Calculated properties

- Y₆PtSn₂ (space group P6̄2m): r²SCAN Y-4d N(EF) per eV per Y atom 0.63, Pt-5d N(EF) per eV per Pt atom 0.15, Sn-5s N(EF) per eV per Sn atom 0.009, Sn-5p N(EF) per eV per Sn atom 0.29
- RhCu₂Sn₄ (space group R3̄m): r²SCAN Rh-4d N(EF) per eV per Rh atom 0.49, Cu-3d N(EF) per eV per Cu atom 0.12, Sn-5s N(EF) per eV per Sn atom 0.074, Sn-5p N(EF) per eV per Sn atom 0.34